{"compound": "triclinic lead titanium tin oxide Pb3Ti2SnO12", "space_group": "P-1, No. 2", "method": "r2SCAN+rVV10", "net magnetization [Bohr magnetons per atom]": 0.00}
{"compound": "orthorhombic zinc indium bromide ZnInBr3", "space_group": "Pnma, No. 62", "method": "HSE06", "theoretical smallest direct band-gap energy E_g,dir [eV]": 2.75}
{"compound": "orthorhombic molybdenum oxide MoO3", "space_group": "Pmc21, No. 26", "method": "r2SCAN", "net magnetization [Bohr magnetons per atom]": 0.00}
{"compound": "Sn2SeS", "space_group": "P21/m", "method": "HSE06", "theoretical E_gap [eV]": 0.94}
{"compound": "triclinic ordered K0.5Li0.5Sn", "space_group": "P-1, No. 2", "method": "r2SCAN+rVV10", "elastic shear modulus [GPa]": 7, "modulus of elasticity [GPa]": 18}
{"compound": "tetragonal LiNiAu6 intermetallic", "space_group": "P4/mmm, No. 123", "method": "r2SCAN", "largest atomic magnetic moment [μB]": 0.69, "μ_0M [T]": 0.00, "magnitude of the spin polarisation of the Fermi-level density of states [%]": 0.00, "lowest energy among non-FM spin configurations, referenced to FM [meV per magnetic atom]": -18}
{"compound": "cubic tantalum antimonide Ta7Sb", "space_group": "Im-3m, No. 229", "method": "r2SCAN", "mean atomic volume [Å³ per atom]": 18.2}
{"compound": "orthorhombic GeOsSe", "space_group": "Pmn21, No. 31", "method": "DD-RSH-CAM with spin-orbit coupling", "theoretical DD-RSH-CAM minimum direct gap minus fundamental gap [eV]": 0.28}